DFT results

hydroxylated α-Al2O3(0001) surface with 15.3 bridging OH groups per nm², surface O atom (bonded to H and Al, and to Ti of the adsorbate; donating 2 H bonds to O; 0.2 Å above the adsorbate-free surface's top heavy atom) beside intact adsorbed TiF4, adsorption density 0.73 nm⁻² by PBEsol ΔSCF on r2SCAN+rVV10 geometries (remark: its lab check passed, but had no case like this) => EB(O 1s) (adsorbate-free surface E_vac = 0, calibrated to one experimental line) 536.53 eV, binding energy offset of the oxygen 1s photoemission peak from the substrate's own peak 2.19 eV
silanol-terminated SiO2 (α-cristobalite, (101) face) with 4.9 single ≡Si–OH sites per nm², surface O atom (bonded to H and Si, and to Al of the adsorbate; 0.1 Å below the adsorbate-free surface's top heavy atom) beside reacted AlCl (turned into AlClHO (with OH from the slab, on O and Si)), adsorption density 0.61 nm⁻² by r2SCAN ΔSCF on r2SCAN+rVV10 geometries (remark: its lab check passed, but had no case like this; other products may be lower) => EB(O 1s) (adsorbate-free surface E_vac = 0, calibrated to one experimental line) 540.06 eV, binding energy offset of the oxygen 1s photoemission peak from the substrate's own peak 2.09 eV, ΔBE_initial(O 1s) vs. substrate peak 1.88 eV, ΔBE_final(O 1s) vs. substrate peak 0.21 eV